First-principles data

| Crystal | Symmetry | Case | Functional | Remark | Rigid ΔW_sep per Bi atom (doped minus pure crystal) [eV] | Ideal cleavage strength (rigid separation, estimated at the opening where the r2SCAN stress peaks) [GPa] | Relative shift of the maximum traction from the pure-crystal value, estimated at the opening of maximum traction in r2SCAN [%] |
|---|---|---|---|---|---|---|---|
| Cu | #225 | cleavage along a (111) plane doped with Bi at Cu sites, bismuth sheet concentration 4.52/nm², equivalent to 1 in every 4 primitive planar cells, neutral supercell, split at an interlayer distance of 2.06 Å | PBEsol on rescaled r2SCAN geometries | not checked against measurements; the guests by themselves already part the crystal | -3.04 | 7.18 | -69.7 |